Simulation summary

Calculations on a freestanding (001)-oriented tetragonal Hf₀.₅Zr₀.₅O₂ (P42/nmc) thin film with a thickness of 6 cation layers (indexed on a 3.6 × 3.6 × 5.2 Å cell, Hf and Zr in alternate planes, with 1 H2O taken up on each face per 26 Å² cell) with r2SCAN+rVV10 (remark: not checked against measurements; the film left that phase as it relaxed, and what it became depends on the search; sensitive to the arrangement of H) yield a mean M–(μ_2-O) bond distance on the face with the higher vacuum energy level of 2.00 Å, a mean Bader charge on O atoms coordinated to 2 cations on the higher-vacuum-level face of -1.24 e, a mean M–(μ_3-O) bond distance on the face with the higher vacuum energy level of 2.14 Å, a mean Bader charge on O atoms coordinated to 3 cations on the higher-vacuum-level face of -1.35 e, a mean length of the bonds from μ_2-OH to cations on the higher-vacuum-level face of 2.16 Å and an average Bader charge of OH bridging 2 cations on the termination with the higher vacuum level of -0.68 e.

Calculations on a polar o-phase (Pca21) ZrO₂ (101) film with 6 layers of metal ions and vacuum on both sides (polar axis c, 1×2 cell, with 1 × (O²⁻ added on the positive face and O²⁻ taken off on the negative face) per 74 Å² cell) with r2SCAN+rVV10 (remark: not checked against measurements) yield an avg. O bond length (O CN = 2, positive polar face) of 2.01 Å, a mean QTAIM charge of O with 2 nearest-neighbour cations at the polarisation's positive face of -1.24 e, an avg. O bond length (O CN = 3, positive polar face) of 2.15 Å and a mean QTAIM charge of O with 3 nearest-neighbour cations at the polarisation's positive face of -1.32 e.

With r2SCAN+rVV10, we obtain for a freestanding (110)-oriented monoclinic HfO₂ (P21/c) thin film with a thickness of 5 cation layers (bare) (remark: not checked against measurements) a ⟨d_M–O⟩ for μ_2-O at the lower-E_vac surface of 1.98 Å, an average Bader charge Q_B of oxygen with 2 neighbouring cations at the face where the vacuum level is lower of -1.24 e, a ⟨d_M–O⟩ for μ_3-O at the lower-E_vac surface of 2.10 Å and an average Bader charge Q_B of oxygen with 3 neighbouring cations at the face where the vacuum level is lower of -1.31 e.